First-principles data

HSE06 run on YAG (Y3Al5O12) [Ia-3d], Fe on Y's site finished: r_min(Fe–O), charge state q = -1 = 2.19 angstrom, Δr(Fe) from the lattice site, q = -1 = 0.23 angstrom, r_min(Fe–O), charge state q = -2 = 2.17 angstrom, Δr(Fe) from the lattice site, q = -2 = 0.46 angstrom
DD-RSH-CAM run on zirconia (ZrO2) [Pca2_1], interstitial Fe (Fe_{i}) finished: r_min(Fe–O), charge state q = -1 = 1.98 angstrom, r_min(Fe–O), charge state q = -2 = 2.10 angstrom
DD-RSH-CAM run on cubic scandium oxide, Fe incorporated on the Sc sublattice (Fe_{Sc}), on the 8a site with 6 O neighbours at a mean 2.12 Å (remark: this charge state isn't settled) finished: r_min(Fe–O), charge state q = +3 = 1.94 angstrom, Δr(Fe) from the lattice site, q = +3 = 0.23 angstrom, r_min(Fe–O), charge state q = 0 = 2.06 angstrom, Δr(Fe) from the lattice site, q = 0 = 0.00 angstrom, r_min(Fe–O), charge state q = -1 = 2.17 angstrom, Δr(Fe) from the lattice site, q = -1 = 0.00 angstrom
DD-RSH-CAM run on monoclinic hafnium oxide, Fe incorporated on the Hf sublattice (Fe_{Hf}) (remark: this charge state isn't settled) finished: r_min(Fe–O), charge state q = -1 = 1.95 angstrom, Δr(Fe) from the lattice site, q = -1 = 0.12 angstrom, r_min(Fe–O), charge state q = -2 = 2.08 angstrom, Δr(Fe) from the lattice site, q = -2 = 0.08 angstrom